{"compound": "the gas-phase dissociative ionization e⁻ + SnBr2I → SnBr2 + I⁺ + 2 e⁻", "method": "CCSD(T)//ωB97X-D3(BJ)", "remark": "not checked against measurements", "reaction threshold energy from thermochemistry at 0 K [eV]": 11.04}
{"compound": "CoSi (cobalt monosilicide)", "space_group": "P2₁3, No. 198", "system": "free-standing 0.88 nm thick (100) film, 16 atomic layers, both surfaces Co/Si-terminated and cleaved 0.87 Å above the next Co/Si layer", "method": "r2SCAN", "remark": "magnetic here, unlike the bulk, perhaps spuriously", "relaxed interlayer distance between layers 1 and 2 from the top (negative because their order is reversed) [Å]": -0.031, "optimized spacing between layers 2 and 3, counted from the top surface [Å]": 0.603, "optimized spacing between layers 3 and 4, counted from the top surface [Å]": 0.289}
{"compound": "elementary step CH₃C(O)NCH* + O* → CH₃C(O)NC* + OH* on Cu(111)", "method": "optB88-vdW//rev-vdW-DF2", "remark": "the same calculation in rev-vdW-DF2 missed its lab check", "energy barrier measured from the isolated adsorbed reactants [eV]": 0.71}
{"compound": "zinc-blende Ge₀.₅Si₀.₅", "system": "interstitial Au atom", "method": "DD-RSH-CAM", "remark": "a lower state may be missing; a less sure level; unreliable, as a larger cell changes the relaxation energy greatly; this method missed its lab check on levels", "⟨ħω⟩ (h⁺ capture, initial q = 0) [meV]": 27}
{"compound": "gaseous GaMe(NCO)", "system": "name: (isocyanato)(methyl)gallium", "method": "binary-encounter-Bethe (BEB) theory on Hartree-Fock orbitals with an ωB97M-V threshold", "remark": "not checked against measurements", "Maxwellian electron-impact ionization rate coefficient at Te = 2 eV [m³/s]": 3.2e-16, "Maxwellian electron-impact ionization rate coefficient at Te = 3 eV [m³/s]": 2.1e-15, "Maxwellian electron-impact ionization rate coefficient at Te = 5 eV [m³/s]": 1.2e-14, "Maxwellian electron-impact ionization rate coefficient at Te = 10 eV [m³/s]": 6.4e-14}
{"compound": "C diffusion into the stepped Ir(211) surface", "system": "1.4 C/nm², most stable site at depth ≤ 2.15 Å → most stable site at 2.15–4.3 Å depth", "method": "RPBE on rescaled rev-vdW-DF2 geometries", "overall ΔE‡ (no ZPE correction) [eV]": 2.53}
{"compound": "the gas-phase dissociative electron attachment e⁻ + SiOI → SiO⁻ + I", "method": "CCSD(T)//ωB97X-D3(BJ)", "remark": "not checked against measurements", "reaction threshold energy from thermochemistry at 0 K [eV]": 0.35}
{"compound": "trigonal yttrium oxide fluoride", "system": "C dopant on a F site", "method": "r2SCAN", "d_min(C–O), q = +5 [Å]": 1.29, "Δr(C) from the lattice site, q = +5 [Å]": 1.26, "d_min(C–O), q = +3 [Å]": 1.32, "Δr(C) from the lattice site, q = +3 [Å]": 0.45, "d_min(C–O), q = +1 [Å]": 1.37, "Δr(C) from the lattice site, q = +1 [Å]": 0.65}